monoclinic NaTiVO5 (C2/c) was studied in r2SCAN meta-GGA, where its average net Bader charge per Na atom equals 0.90 e, its average net Bader charge per Ti atom equals 2.39 e, its average net Bader charge per V atom equals 2.28 e and its average net Bader charge per O atom equals -1.11 e.
Within r2SCAN+U, NaPuW2O8 (I-4) is found to have an average net Bader charge per Na atom of 0.91 e, an average net Bader charge per Pu atom of 2.29 e, an average net Bader charge per W atom of 3.05 e and an average net Bader charge per O atom of -1.16 e.
tetragonal CrTiV2O10 (P-4m2) was studied in r2SCAN+rVV10, where its average net Bader charge per Cr atom equals 2.23 e, its average net Bader charge per Ti atom equals 2.29 e, its average net Bader charge per V atom equals 2.33 e and its average net Bader charge per O atom equals -0.92 e.
orthorhombic Zr2C (Pnma) was studied in r2SCAN meta-GGA, where its average net Bader charge per Zr atom equals 1.18 e and its average net Bader charge per C atom equals -2.36 e.
orthorhombic TiMnAl2 (Cmcm) was studied in r2SCAN meta-GGA, where its average net Bader charge per Ti atom equals 1.22 e, its average net Bader charge per Mn atom equals -1.93 e and its average net Bader charge per Al atom equals 0.36 e.
Within r2SCAN meta-GGA, orthorhombic Sr3Mg4In4 (Immm) is found to have an average net Bader charge per Sr atom of 1.32 e, an average net Bader charge per Mg atom of 1.24 e and an average net Bader charge per In atom of -2.23 e.
Within r2SCAN meta-GGA, rhombohedral Ba2NiPt6P (R-3m) is found to have an average net Bader charge per Ba atom of 1.38 e, an average net Bader charge per Ni atom of 0.26 e, an average net Bader charge per Pt atom of -0.52 e and an average net Bader charge per P atom of 0.10 e.
monoclinic La3YP4 (P2/c) was studied in r2SCAN+rVV10, where its average net Bader charge per La atom equals 1.71 e, its average net Bader charge per Y atom equals 1.88 e and its average net Bader charge per P atom equals -1.75 e.
Within r2SCAN meta-GGA, tetragonal Ti4NbN4 (I4/m) is found to have an average net Bader charge per Ti atom of 1.64 e, an average net Bader charge per Nb atom of 0.87 e and an average net Bader charge per N atom of -1.86 e.
Sr2YSbO6 (R-3) was studied in r2SCAN meta-GGA, where its average net Bader charge per Sr atom equals 1.63 e, its average net Bader charge per Y atom equals 2.22 e, its average net Bader charge per Sb atom equals 3.06 e and its average net Bader charge per O atom equals -1.42 e.
Within r2SCAN meta-GGA, tetragonal Ti2NbCu2Zn5 (P4/mbm) is found to have an average net Bader charge per Ti atom of 1.30 e, an average net Bader charge per Nb atom of 0.53 e, an average net Bader charge per Cu atom of -0.73 e and an average net Bader charge per Zn atom of -0.33 e.
orthorhombic TaMoNi6 (Pmm2) was studied in r2SCAN meta-GGA, where its average net Bader charge per Ta atom equals 1.37 e, its average net Bader charge per Mo atom equals 0.79 e and its average net Bader charge per Ni atom equals -0.36 e.
orthorhombic BaHf2N3 (Immm) was studied in r2SCAN meta-GGA, where its average net Bader charge per Ba atom equals 1.23 e, its average net Bader charge per Hf atom equals 2.18 e and its average net Bader charge per N atom equals -1.86 e.
tetragonal CaPd2GaSi (P4/nmm) was studied in r2SCAN meta-GGA, where its average net Bader charge per Ca atom equals 1.44 e, its average net Bader charge per Pd atom equals -0.99 e, its average net Bader charge per Ga atom equals 0.20 e and its average net Bader charge per Si atom equals 0.35 e.
Within r2SCAN meta-GGA, tetragonal BaYAu2 (P4/mmm) is found to have an average net Bader charge per Ba atom of 1.17 e, an average net Bader charge per Y atom of 1.75 e and an average net Bader charge per Au atom of -1.46 e.
Within r2SCAN meta-GGA, Rb2Cu4Cm4S9 (C2/m) is found to have an average net Bader charge per Rb atom of 0.82 e, an average net Bader charge per Cu atom of 0.46 e, an average Bader charge of Cm of 1.81 e and an average net Bader charge per S atom of -1.19 e.